{"formula": "ZnSnO₃", "sg": "C2/m, No. 12", "case": "[010] axis strained uniaxially by +2%", "xc": "GGA-PBEsol", "remark": "doubtful", "harmonic mean of the directional hole effective masses [m₀]": 2.829}
{"formula": "AlBN₂", "sg": "P4̄m2, No. 115", "xc": "GGA-PBE", "remark": "doubtful", "harmonic mean of the directional hole effective masses [m₀]": 0.704}
{"formula": "MgCl₂", "sg": "P4₂/mnm, No. 136", "case": "+2% (001) biaxial strain", "xc": "GGA-PBEsol", "harmonic mean of the directional hole effective masses [m₀]": 1.657}
{"formula": "ordered Sn₀.₂₅Ge₀.₅Si₀.₂₅O₂", "sg": "P2, No. 3", "xc": "LDA", "remark": "doubtful", "harmonic mean of the directional hole effective masses [m₀]": 2.012}
{"formula": "ScNbO₄", "sg": "P4̄m2, No. 115", "case": "4 GPa", "xc": "LDA", "harmonic mean of the directional hole effective masses [m₀]": 1.296}
{"formula": "tetragonal HfO₂", "case": "(001) in-plane biaxial strain of -1.5%, no out-of-plane cell relaxation", "xc": "GGA-PBEsol", "harmonic mean of the directional hole effective masses [m₀]": 1.125, "strain energy per atom [meV per atom]": 10.67, "mean biaxial stress (tension positive) [GPa]": -10.38}
{"formula": "ordered Al₀.₇₅In₀.₂₅N", "sg": "Pm3̄m, No. 221", "xc": "SCAN", "remark": "doubtful", "harmonic mean of the directional hole effective masses [m₀]": 0.415}
{"formula": "SrAl2TiO6", "sg": "R32", "xc": "LAK", "harmonic mean of the directional hole effective masses [m₀]": 1.381}
{"formula": "LiSbHf₂O₆", "sg": "I4̄2m, No. 121", "case": "8 GPa", "xc": "GGA-PBEsol", "harmonic mean of the directional hole effective masses [m₀]": 1.123}
{"formula": "cubic CsSnBr₃", "sg": "Pm3̄m, No. 221", "case": "[110] axis strained uniaxially by +1%", "xc": "GLLB-SC", "harmonic mean of the directional hole effective masses [m₀]": 0.108}
{"formula": "MoWSe2Te2", "sg": "P-6m2", "xc": "rev-vdW-DF2", "harmonic mean of the directional hole effective masses [m₀]": 0.637}
{"formula": "ScPb2NbO6", "sg": "Pmm2", "case": "+1.6% uniaxial strain along [010]", "xc": "TPSS", "remark": "doubtful", "harmonic mean of the directional hole effective masses [m₀]": 0.540}
{"formula": "ordered ZnS₀.₂₅Se₀.₅Te₀.₂₅", "sg": "P3m1, No. 156", "case": "+1.6% (0001) biaxial strain", "xc": "r²SCAN", "harmonic mean of the directional hole effective masses [m₀]": 0.322, "strain energy per atom [meV per atom]": 4.478, "mean biaxial stress (tension positive) [GPa]": 1.931}
{"formula": "ordered Hf₀.₂₅Zr₀.₇₅O₂", "sg": "Amm2, No. 38", "case": "-2% (001) biaxial strain", "xc": "r²SCAN", "remark": "doubtful", "harmonic mean of the directional hole effective masses [m₀]": 1.234}
{"formula": "ordered W₀.₇₅Mo₀.₂₅SeTe", "sg": "Pmm2, No. 25", "case": "[001] axis strained uniaxially by +2%", "xc": "GGA-PBEsol", "harmonic mean of the directional hole effective masses [m₀]": 1.128}
{"formula": "wurtzite SiGe", "sg": "P63mc", "xc": "LDA", "harmonic mean of the directional hole effective masses [m₀]": 0.173, "G_Hill [GPa]": 58.42, "Hill Young's modulus EH [GPa]": 142.9, "C11 [GPa]": 173.9, "C12 [GPa]": 48.96}
{"formula": "WMo3Se8", "sg": "Pmm2", "case": "+1.5% biaxial strain in the (010) plane", "xc": "GFN1-xTB (tight binding)", "remark": "doubtful: it relaxed to a cell whose proportions differ from the given one's by over 8%", "harmonic mean of the directional hole effective masses [m₀]": 0.914, "strain energy per atom [meV per atom]": 4.276, "mean biaxial stress (tension positive) [GPa]": 2.304}
{"formula": "ordered In₀.₂Ga₀.₂Al₀.₆As", "sg": "R3m, No. 160", "case": "(0001) in-plane biaxial strain of +1.5%, no out-of-plane cell relaxation", "xc": "GGA-PBE", "remark": "doubtful: the gap is so narrow that the bands may be inverted", "harmonic mean of the directional hole effective masses [m₀]": 0.092}
{"formula": "ordered SnPtS₃.₅Se₀.₅", "sg": "Cm, No. 8", "case": "[100] axis strained uniaxially by +1.5%", "xc": "r2SCAN+D3(BJ)", "harmonic mean of the directional hole effective masses [m₀]": 1.152, "strain energy per atom [meV per atom]": 0.233, "uniaxial stress (+ tensile, − compressive) [GPa]": 0.283}
{"formula": "Rb₄Pd₃Ni₃S₈", "sg": "C2, No. 5", "case": "(001) in-plane biaxial strain of +2%, no out-of-plane cell relaxation", "xc": "r²SCAN", "remark": "doubtful", "harmonic mean of the directional hole effective masses [m₀]": 2.756}
{"formula": "Cu3TaAs2I2", "sg": "Cmm2", "xc": "GGA-PBEsol", "harmonic mean of the directional hole effective masses [m₀]": 0.413}
{"formula": "Zr₃Ge₃N₈", "sg": "R3̄m, No. 166", "xc": "LDA (VWN)", "harmonic mean of the directional hole effective masses [m₀]": 0.670}
{"formula": "TiSiC₂", "sg": "P3m1, No. 156", "xc": "GGA-PBEsol", "remark": "doubtful", "harmonic mean of the directional hole effective masses [m₀]": 1.296}
{"formula": "KSn₄P₃O₁₂", "sg": "R3c, No. 161", "case": "+1.2% (0001) biaxial strain", "xc": "revTPSS", "harmonic mean of the directional hole effective masses [m₀]": 2.359}